SiH$_{3}$/Ru(0001), 1.02 nm² cell by rev-vdW-DF2 → work function (1.0 per nm²) 5.05 eV, mean Bader charge per adsorbate (1.0 per nm²) 0.23 e, work function (5.9 per nm²) 4.18 eV, mean Bader charge per adsorbate (5.9 per nm²) 0.20 e, work function (6.9 per nm²) 4.48 eV, mean Bader charge per adsorbate (6.9 per nm²) 0.18 e